Computed values

## reaction Ta((CH3)3CN)(N(CH3)2)3(NH2)* → Ta((CH3)3CN)(N(CH3)2)2(NH2)* + N(CH3)2* on N-terminated ε-TaN(10-11)
r2SCAN+rVV10//rev-vdW-DF2 results
remark: the same calculation in rev-vdW-DF2 missed its lab check
activation barrier from the adsorbed reactant: 0.69 eV

## acetone adsorbed on TiN(111), with a full layer of O in the places of the next N, molecularly adsorbed at 1.08 per nm²
vdW-DF2 results
remark: an idealized termination; a bond of the surface opens
shortest bond from adsorbate O to surface Ti: 2.00 Å

## bare m-ZrO$_{2}$(-111) with adsorbed OH, molecularly adsorbed at 0.75 per nm²
r2SCAN+rVV10 results
deformation energy of the surface: 2.47 eV
deformation energy of the adsorbate: 0.00 eV
interaction energy of the deformed adsorbate and surface: -4.37 eV
nonlocal dispersion term of the adsorption energy: -0.15 eV
zero-point energy change on adsorption: 0.15 eV
highest harmonic wavenumber of the adsorbate: 3774 cm-1

## Cu (Fm-3m), solute Ag on the (100) surface, unreconstructed, with the step along [011], on the vicinal (9 -1 1) surface with terraces 11.4 Å wide, one Ag per 7.6 Å of step, with Ag in place of a step-edge Cu atom
DFT-PBEsol results
remark: converged only to about 0.04 eV
change in the work function from the clean surface's: -0.03 eV

## hexagonal ZnO (P63mc) in which In substitutes for 2.08% of the Zn (dopant concentration 8.8×10²⁰ cm⁻³), regularly spaced neutral dopants, constrained to the pristine r2SCAN cell, no SO coupling
DFT (r2SCAN) results
remark: not checked against measurements
Fermi level above the conduction band edge (undoped host with as many electrons in rigid bands): 1.060 eV
density of states at the Fermi level (undoped host with as many electrons in rigid bands): 1.7e+21 per eV per cm³

## gaseous Cu(thd), name: (2,2,6,6-tetramethyl-3,5-heptanedionato)copper
ωB97M-V//ωB97X-D3(BJ) results
change in the cation's energy on relaxing from the neutral's geometry: -0.38 eV
change in the anion's energy on relaxing from the neutral's geometry: -0.29 eV

## gas-phase dissociative electron attachment e⁻ + SiH2MeCl → SiHMeCl + H⁻
PBE0-D3(BJ)//ωB97X-D3(BJ) results
remark: not checked against measurements
thermochemical threshold energy at 0 K: 3.14 eV

## Nb(SH)$_{3}$⁻ (rearranged structure) + SH product channel of electron attachment to Nb(SH)$_{4}$ in the gas phase
CCSD(T)//ωB97X-D3(BJ) results
remark: not checked against measurements
thermochemical threshold energy at 0 K: 0.17 eV